First-principles data

(100) Al1 Pt8 surface (#139), film thickness 4.1 Å
functional: PBEsol
work function: 5.3 eV

(110) Ag1 Cu3 surface (#123), film thickness 9.5 Å
functional: LDA
work function: 4.7 eV

(010) Ag1 Cu5 surface (#65), film thickness 10.9 Å
functional: HSE06
work function: 4.4 eV

CuZn2Al, (100) film, about 9 Å thick (on the ordered crystal's own axes), with Au for the outermost Al
functional: r²SCAN
work function: 4.8 eV

Sc4TiIn5 (P4/mmm), (110) surface, 8.8 Å film
functional: r²SCAN
work function: 3.9 eV

(110) Sc1 Zn2 Zr1 surface (#225), film thickness 9.3 Å
functional: HSE12s+SOC
work function: 4.0 eV

(110) Mg4 Pt5 Ti1 surface (#123), film thickness 4.1 Å
functional: r²SCAN
work function: 4.1 eV

(110) Al1 Nb1 Ti1 W1 surface (#99), film thickness 9.2 Å
functional: PBEsol
work function: 4.7 eV

(100) Ca1 Fe2 P1 Si1 surface (#107), film thickness 7.7 Å
functional: r²SCAN
remark: doubtful
work function: 4.0 eV

RhPt (R-3m), (10-11) surface, 7.0 Å film
functional: r²SCAN+SOC
work function: 5.3 eV

Ag8Ge, (100) film, about 9 Å thick, with Zn for the outermost Ag
functional: PBEsol
remark: doubtful
work function: 4.1 eV

(110) Ir1 Sr2 surface (#225), film thickness 12.6 Å
functional: v2-sregTM
work function: 2.9 eV

(10$\bar{1}$0) Cu5 Rh1 surface (#155), film thickness 6.4 Å
functional: r²SCAN
work function: 4.5 eV

Al1 La3 Pd6 Zn2, (10-10) film, roughly 10 angstroms thick, using the ordered phase's crystallographic axes
functional: PBEsol
work function: 3.5 eV

Se8 Sn3 Te1, Bi replacing Se (Bi$_{\mathrm{Se}}$) (next to 3 Sn) in a sheet, 1 out of 24
functional: PBEsol
remark: doubtful
work function: 5.6 eV

(100) Bi1 Ge1 Pd1 surface (#12), film thickness 8.8 Å
functional: PBEsol
work function: 4.3 eV

Co2 Ni7, (11-20) film, around 8 Å thick, {211} surface in the parent cubic setting, substitutional Al on the outermost Ni sites
functional: r²SCAN
work function: 4.5 eV

(11$\bar{2}$0) Ca1 In2 surface (#194), film thickness 9.7 Å
functional: vdW-DF
work function: 3.5 eV

YNbAsO (P4/nmm), (100) surface, 5.9 Å film
functional: TM
work function: 3.6 eV

(100) Co2 Ga5 La1 surface (#71), film thickness 9.9 Å
functional: BEEF-vdW
work function: 4.4 eV

(100) B1 N1 Ti2 surface (#63), film thickness 6.2 Å
functional: HSE06
work function: 3.7 eV

(010) Al2 Cu1 Mg1 Pd2 Y3 surface (#38), film thickness 12.3 Å
functional: r²SCAN
work function: 2.9 eV

(001) Al1 Cr4 Te8 surface (#216), film thickness 5.5 Å
functional: HSE06
remark: doubtful: this k-mesh is coarse for a metal
work function: 5.3 eV

(111) H2 Ta1 surface (#225), film thickness 15.6 Å
functional: PBEsol
work function: 4.2 eV